First-principles data

Calculations on the gas-phase conversion of TaI5 to TaBrI4 via protonolysis by HBr with release of HI with ωB97X-D3(BJ) yield a Ta-Br distance (new bond in the first product) of 2.46 Å, a Ta-Br Mayer bond order (new bond in the first product) of 1.15, a Hirshfeld charge on the Ta in the first product of 0.36 e, a H-I distance (new bond in the second product) of 1.61 Å and a H-I Mayer bond order (new bond in the second product) of 0.99.
With LAK on r2SCAN geometries, we obtain for a Zn atom (bonded to 4 O; 2.33 Å from the defect) at interstitial H (charge +1; as a hydroxyl; nearest metals Zn at 2.3 Å, Zn at 2.4 Å, Zn at 2.4 Å, Zn at 2.6 Å and Ga at 3.6 Å) in amorphous Ga-Zn-O with Ga:Zn = 1:1 (remark: such values missed their lab check; a learned potential made the glass) a quadrupole coupling C_Q of ⁶⁷Zn of 26.8 MHz.
With r2SCAN, we obtain for an O atom (bonded to 3 In and 1 Zn at 2.07 to 2.21 Å) in amorphous In-Ga-Zn oxide (In:Ga:Zn = 3:1:1) (defect-free, quenched sample 7) (remark: such values missed their lab check; a learned potential made the glass) a quadrupole coupling C_Q of ¹⁷O of -3.19 MHz and a field-gradient asymmetry η of 0.27.
With HSE06, we obtain for P_In near the Al2O3/In-terminated InP(001) interface (at 3.0 Å into InP off interface 1, the cation-terminated InP (001) upper face bordering Al2O3, with bonds to 4 P) (remark: one site in one model; includes a wider rearrangement of the stack; not converged with the cell's size; this method missed its lab check; includes rebonding) a mass-weighted displacement ΔQ between the charge states (+2/0) of 24.2 amu^½ Å.
With rev-vdW-DF2 on r2SCAN+rVV10 geometries, we obtain for the reaction Ge-Se + CH3OH → Ge-OCH3 + H-Se of one molecule with one Ge-Se bond in a-GeSe (at one 2.41 Å bond picked for a low transition state and for a low product, with the attacked Ge bonded to 1 Se and 3 Ge, and the leaving Se to 2 Ge at an angle of 113° to the bond) (remark: the same calculation in r2SCAN+rVV10 missed its lab check on reaction energies; a learned potential made the glass; the attacked bond doesn't fully break) a reaction energy (from the free gas and the empty glass, negative if favourable) of 0.30 eV.
With rev-vdW-DF2, we obtain for *SiF3 → *SiF2 + *F over Ir(100) (remark: not checked against measurements) a reaction energy (each species adsorbed separately) of 0.75 eV.
Calculations on a C atom (in C5H4; bonded to 2 C, and to 2 W of the surface) of the adsorbed product of the step C5H5* → C5H4* + H* (earlier: Cp is adsorbed alone) on bare W(110) (coverage 0.88 per nm²) with PBEsol ΔSCF on r2SCAN+rVV10 geometries (remark: its lab check passed, but had no case like this; the product may have lower forms) yield a core-level C 1s binding energy (from the Fermi level, calibrated to one measured line) of 284.23 eV.
Calculations on substitutional H at the Si site 0.7 Å below the Si/Ti-terminated TiSi(210) surface (axes b < c < a, H sits at the side of the vacancy, whose formation is included) with rev-vdW-DF2 (remark: this method missed its lab check on pure metals) yield a substitution energy (H taken from gaseous ½ H2, Si returned to solid Si) of 2.08 eV and a segregation energy (from the like site 5.0 Å deep, negative if this site is favored) of 0.24 eV.
Calculations on F-modified m-ZrO2(001) with 7.5 nm⁻² bridge-bonded F, after 2:1 F-for-O substitution of 0.9 O nm⁻² (1.07 nm² supercell) with r2SCAN+rVV10 (remark: a rebuilt layer, which a real surface needn't reach) yield a shift of the vacuum level from the unmodified surface (against the potential deep in the slab) of 0.29 eV.
With RPBE//rev-vdW-DF2, we obtain for the reaction CH3C(C)C(C)CH3* → 2 CH3CC* on Ru/Si-terminated CsCl-type RuSi(110) precovered with 14.4 Si per nm² (supercell area of 0.97 nm²) (remark: the surface itself rearranges; the layer rearranges into a higher form than its reference, and a lower one may exist; the barrier may be too low, as DFT didn't follow the whole path) an activation barrier from the adsorbed reactant of 3.13 eV.
With HSE06, we obtain for C substituting for O, with H added, near the a-HfO2/a-InGaZnO4 interface (3.7 Å deep in a-InGaZnO4, measured from interface 2) (remark: one site in one model; shallow levels aren't counted; the passivant doesn't stay bonded at the defect; includes a wider rearrangement of the stack; its depth differs with its charge) a stable charge with the Fermi level at the VBM of amorphous InGaZnO4 of 7 e and a stable charge with the Fermi level at the CBM of amorphous InGaZnO4 of 5 e.
With PBE0-D3(BJ)//ωB97X-D3(BJ), we obtain for the abstraction SiH2I2(g) + CF3(g) → SiHI2(g) + CHF3(g) a reaction enthalpy at 298 K of -80.9 kJ/mol.